DFT results

Compound; Symmetry; Case; Functional; Result
Rb6ClBr5; C2/m; -; r²SCAN+D4; theoretical E_g^dir 4.939 eV
InGaAl2O6; Cm; +3% biaxial strain in the (010) plane, other dimensions held; LDA; hole effective mass (harmonic mean over directions) 3.073 mₑ
AlInPSb; Pmm2; (001) in-plane biaxial strain of -2%; RPBE; theoretical E_g^dir 0.216 eV
Ta2CSi; Pmmn; -; PET-MAD-S 1.6 (machine-learned potential); formation energy per atom -0.44 eV per atom
ordered W0.5Mo0.5N; Pmm2; [100] axis strained uniaxially by +1%; LDA; ⟨v_F⟩ 5.195 10⁵ m/s
ScZrCo2In; Cmmm; -; LDA; maximum distance from Co to its first-shell neighbors 2.783 Å
zirconium cobalt phosphide ZrCoP; F-43m; -; PET-OMat-S (machine-learned potential); compression modulus 170 GPa
MgCdSn2O6; R3; at 10 GPa; PBEsol; theoretical E_g^dir 2.093 eV